Calculated properties

| Compound | Symmetry | Theory | Calculated E_g^dir [eV] | Calculated energy gap including spin-orbit interaction [eV] |
|---|---|---|---|---|
| ordered W0.75Mo0.25Se2 | P-6m2, hexagonal | r²SCAN+rVV10 | 1.32 | 0.97 |